First-principles data

Calculations on the (100) facet of TiCu8 (No. 139) (d_slab = 7.7 Å) with DFT-PBEsol yield a WF of 4.7 eV.

Calculations on the (110) surface of ScV4Ru5 (P4/mmm) (8.5 Å film) with DFT-r2SCAN yield a WF of 4.5 eV.

Calculations on a (11-20)-oriented slab of YNi2Ga (about 12 Å thick, orientation given in the ordered crystal's axes, with aluminum in place of the outermost gallium) with DFT-HSE06 yield a WF of 4.1 eV.

Calculations on the (110) facet of Sr2Au2Bi (No. 65) (d_slab = 13.5 Å) with optB88-vdW (remark: doubtful) yield a WF of 3.0 eV.

With DFT-PBEsol, we obtain for the (010) facet of InAlBSb3 (No. 8) (d_slab = 6.2 Å) a WF of 4.8 eV.

With DFT-PBEsol, we obtain for the (100) facet of UNi2P2 (No. 139) (d_slab = 7.4 Å) a WF of 3.9 eV.

Calculations on the (110) surface of Gd2AgZn (P4/mmm) (10.1 Å film) with SOGGA yield a WF of 3.2 eV.

With HISS+SOC, we obtain for the (110) facet of LiScPdSn (No. 216) (d_slab = 11.4 Å) a WF of 2.8 eV.

With MGGAC, we obtain for the (10-11) facet of PtAg2 (No. 164) (d_slab = 9.2 Å) a WF of 4.6 eV.

Calculations on the (100) facet of Hf2Ta3VC6 (No. 12) (d_slab = 14.1 Å) with HSE12s yield a WF of 3.4 eV.

With DFT-r2SCAN, we obtain for the (10-10) facet of Sc4RhCu2Ga (No. 166) (d_slab = 6.6 Å) a WF of 3.5 eV.

With DFT-r2SCAN, we obtain for the (0001) facet of TiTa6Nb2 (No. 164) (d_slab = 17.0 Å) a WF of 3.8 eV.

Calculations on the (11-20) facet of CrSi2-type tantalum digermanide (d_slab = 4.1 Å) with vdW-DF3-opt1 yield a WF of 4.7 eV.

With DFT (LDA), we obtain for a (100) film of CoSn2 (about 13 Å thick) a WF of 4.5 eV.

Calculations on the (010) facet of HfIrAl2 (No. 63) (d_slab = 14.3 Å) with DFT-r2SCAN yield a WF of 3.6 eV.

Calculations on the (110) facet of Ru4CoAl5 (No. 123) (d_slab = 6.3 Å) with DFT-PBEsol yield a WF of 4.8 eV.

Calculations on the (100) facet of anti-ThCr2Si2-type Gd2BiO2 (d_slab = 3.9 Å) with DFT-PBEsol (remark: doubtful) yield a WF of 4.4 eV.

With r²SCAN+SOC, we obtain for the (10-10) facet of Sc3Pt2Sn3 (No. 189) (d_slab = 6.4 Å) a WF of 3.9 eV.

Calculations on the (110) surface of Sc5RuPd4 (P4/mmm) (4.6 Å film) with DFT-r2SCAN yield a WF of 3.6 eV.

Calculations on the (10-10) facet of Ni2CuIn2 (No. 164) (d_slab = 3.6 Å) with DFT-HSE06 yield a WF of 4.0 eV.

Calculations on the (100) facet of InBi3Te4 (No. 139) (d_slab = 9.6 Å) with DFT-r2SCAN yield a WF of 4.2 eV.

With DFT-PBEsol, we obtain for the (010) facet of La3Rh2In3 (No. 12) (d_slab = 7.2 Å) a WF of 3.4 eV.

With HSEsol, we obtain for the (010) facet of LaGa3 (No. 12) (d_slab = 10.6 Å) a WF of 3.8 eV.

Calculations on the (11-20) facet of AuCuSnBi (No. 156) (d_slab = 4.4 Å) with DFT-PBEsol yield a WF of 4.4 eV.